Computed values

The reaction [C3H4F3S]* + Ru(EtCp)2 → EtCp* + [C3H4F3S]Ru(EtCp) (Ru(EtCp)2 = bis(ethylcyclopentadienyl)ruthenium) at a full inhibitor layer of CF3C2H4SH (bound by CF3C2H4SH → C3H4SF3* + ½ H2; 5.6 per nm²), less one molecule per cell, on clean (100) surface of TiN (in-plane cell area 1.78 nm²) was studied in rev-vdW-DF2//r2SCAN+rVV10 (remark: not checked against measurements; from a constrained structure, not a true saddle), where its transition-state energy (relative to the separated reactants) equals 5.97 eV and its activation barrier (from the adsorbed state) equals 6.58 eV.
Within HSE06-D3(BJ)//r2SCAN+rVV10, the reaction Ru(tmm)(CO)3 → Ru(tmm)(CO)2* + CO (Ru(tmm)(CO)3 = tricarbonyl(trimethylenemethane)ruthenium) on amorphous HfO2 with a surface F density of 6.7 nm⁻² (in-plane cell area 1.19 nm²) (remark: not checked against measurements; one patch of a glass that a learned potential made; the slab has a lower form) is found to have a reaction energy (from the separated reactants to the adsorbed products) of 0.65 eV, a reaction energy (from the separated reactants to the separated products) of 0.75 eV and a desorption energy of the gaseous product of 0.10 eV.
The reaction Ru(C5H5)Et(CO)2* + H2 → RuH(C5H5)(CO)2* + C2H6 on amorphous Si3N4 with 4.3 NH2 and 4.3 NH per nm², carrying the product of RuCpEt(CO)2 → RuC9H10O2* (with new covalent bonds) (1.16 nm² surface unit cell, gas-phase pressure of 10 Pa) was studied in transition-state theory on rev-vdW-DF2//r2SCAN+rVV10 (remark: not checked against measurements; a higher saddle may lie on the way; an approximate top, which may be no true saddle; its edge-sharing tetrahedra may be unusually reactive; one patch of a glass that a learned potential made; the adsorbed and transition states count from slightly different forms of the surface; the reference surface relaxed to a lower form; the slab has a lower form; with estimated vibrations), where its log10 of the net rate per site in s⁻¹, ignoring competing reactions (150 °C) equals -19.4, its log10 of the net rate per site in s⁻¹, ignoring competing reactions (250 °C) equals -15.2, its log10 of the net rate per site in s⁻¹, ignoring competing reactions (350 °C) equals -12.4 and its log10 of the net rate per site in s⁻¹, ignoring competing reactions (450 °C) equals -10.3.
The reaction Ru(C6H6)(chd) → C12H13Ru* + H* (by C-H scission; Ru(C6H6)(chd) = (benzene)(1,3-cyclohexadiene)ruthenium) at a full inhibitor layer of aniline (bound by aniline → C6H6N* + ½ H2; 5.4 per nm²), less one molecule per cell, on clean copper (111) surface (1.48 nm² surface unit cell, gas-phase pressure of 10 Pa) was studied in transition-state theory on r2SCAN+rVV10 (remark: not checked against measurements; a higher saddle may lie on the way; a surface atom is drawn up, over an unknown barrier; an unconfirmed saddle; with estimated vibrations), where its log10 of the reverse rate constant in s⁻¹ (250 °C) equals 8.3.
Within transition-state theory on ωB97M-V//r2SCAN+rVV10, the reaction O-H* + Hf(MeCp)2Me(OMe) → O-Hf(MeCp)2Me* + MeOH (Hf(MeCp)2Me(OMe) = methoxo(methyl)bis(methylcyclopentadienyl)hafnium) on dried a-SiO2 with strained, exposed Si sites and 1.4 free OH/nm² (1.45 nm² surface unit cell, gas-phase pressure of 10 Pa) (remark: r2SCAN+rVV10 missed its lab check on sticking probabilities; one patch of a glass that a learned potential made; the slab has a lower form; with estimated vibrations) is found to have a log10 of the net rate per site in s⁻¹, ignoring competing reactions (150 °C) of -6.4, a log10 of the net rate per site in s⁻¹, ignoring competing reactions (250 °C) of -2.7, a log10 of the net rate per site in s⁻¹, ignoring competing reactions (350 °C) of -0.4 and a log10 of the net rate per site in s⁻¹, ignoring competing reactions (450 °C) of -0.7.
Within transition-state theory on r2SCAN+rVV10, tris(cyclopentadienyl)lanthanum adsorbed on a full inhibitor layer of butanethiol (bound by BuSH → C4H9S* + ½ H2; 6.1 per nm²) on clean tungsten (110) surface (in-plane cell area 1.48 nm²) (remark: not checked against measurements; with estimated vibrations) is found to have a Arrhenius activation energy of molecular desorption (250 °C) of 0.51 eV, a log10 of the prefactor of molecular desorption in s⁻¹ (250 °C) of 17.6, a log10 of the rate constant of molecular desorption in s⁻¹ (150 °C) of 11.5 and a log10 of the rate constant of molecular desorption in s⁻¹ (250 °C) of 12.7.
The initial uptake of (cyclopentadienyl)trimethoxohafnium with no inhibitor on clean Cu(111) vs. amorphous Al2O3 with 7.2 OH/nm² (P_prec = 10 Pa) was studied in transition-state theory on r2SCAN+rVV10 (no better than guessing on published processes) (remark: this method missed its lab check on sticking probabilities; first steps on ideal surfaces, not a film's selectivity; one patch of a glass that a learned potential made; the limits are for a further step that takes 1 s or no time; the slab has a lower form; this approach missed its lab check on selectivity), where its lower limit of log10 of the uptake rate on Cu(111) over that on Al2O3 (250 °C) equals -2.5 and its lower limit of log10 of the uptake rate on Cu(111) over that on Al2O3 (350 °C) equals -4.4.
Within transition-state theory on r2SCAN+rVV10, the reaction [C5H7O2]* + Hf(NMe2)4 → NMe2* + [C5H7O2]Hf(NMe2)3* (Hf(NMe2)4 = tetrakis(dimethylamido)hafnium) at a full inhibitor layer of acetylacetone (enol) (bound by Hacac + OH* → C5H7O2* + H2O; 3.6 per nm²) on amorphous Al2O3 with 7.2 OH per nm² (1.11 nm² cell, gas at 10 Pa) (remark: not checked against measurements; from a constrained structure, not a true saddle; one patch of a glass that a learned potential made; the slab has a lower form; the top may be a constrained point on the way into the layer; with estimated vibrations) is found to have a log10 of the rate constant of the reaction from the adsorbed state in s⁻¹ (250 °C) of -9.1.
The reaction [C6H5N]H* + Ru(EtCp)2 → [C6H5N]Ru(EtCp)* + EtCpH (Ru(EtCp)2 = bis(ethylcyclopentadienyl)ruthenium) at a full inhibitor layer of aniline (bound by aniline + OH* → C6H6N* + H2O; 4.3 per nm²), less one molecule per cell, on amorphous InGaZnO4 with 6.9 OH per nm² (1.16 nm² cell) was studied in r2SCAN+rVV10 (remark: not checked against measurements; a higher saddle may lie on the way; crowded by its periodic images; one patch of a glass that a learned potential made; the slab has a lower form), where its activation barrier (from the adsorbed state) equals 4.27 eV.
The reaction Ni(dmap)2 → C10H23N2NiO2* + H* (by C-H scission; Ni(dmap)2 = bis(1-dimethylamino-2-propoxo)nickel) on clean ruthenium (0001) surface (1.57 nm² surface unit cell, gas-phase pressure of 10 Pa) was studied in transition-state theory on r2SCAN+rVV10 (remark: this method missed its lab check on sticking probabilities; the adsorbed molecule has a nearly broken bond; with estimated vibrations), where its Arrhenius activation energy of the reaction from the adsorbed state (250 °C) equals 0.37 eV, its log10 of the prefactor of the reaction from the adsorbed state in s⁻¹ (250 °C) equals 13.0 and its log10 of the rate constant of the reaction from the adsorbed state in s⁻¹ (250 °C) equals 9.4.
Within transition-state theory on rev-vdW-DF2//r2SCAN+rVV10, H2 adsorbed on amorphous MoO3 with 4.1 OH per nm² (a model of molybdenum's native oxide), carrying the product of O-H* + Ru(acac)2(CO)2 → O-Ru(acac)(CO)2* + Hacac (1.46 nm² cell) (remark: not checked against measurements; one patch of a glass that a learned potential made; the precursor's own reaction is doubtful) is found to have a log10 of the rate constant of molecular desorption in s⁻¹ (250 °C) of 13.0, a log10 of the rate constant of molecular desorption in s⁻¹ (350 °C) of 12.9 and a log10 of the rate constant of molecular desorption in s⁻¹ (450 °C) of 12.8.
The reaction O-[C5H13O2Si]* + HfCl4 → O-HfCl3* + [C5H13O2Si]Cl at a full inhibitor layer of trimethoxy(propyl)silane (bound by Si(nPr)(OMe)3 + H* → SiC5H13O2* + CH4O; 2.0 per nm²) on amorphous WO3 with an OH density of 4.1 nm⁻², as a model of native W oxide (1.46 nm² surface unit cell, gas-phase pressure of 10 Pa) was studied in transition-state theory on optB88-vdW//r2SCAN+rVV10 (remark: not checked against measurements; from a constrained structure, not a true saddle; one patch of a glass that a learned potential made; the separated products may be too high; with estimated vibrations), where its log10 of the net rate per site in s⁻¹, ignoring competing reactions (150 °C) equals -20.1, its log10 of the net rate per site in s⁻¹, ignoring competing reactions (250 °C) equals -16.4 and its log10 of the net rate per site in s⁻¹, ignoring competing reactions (350 °C) equals -13.8.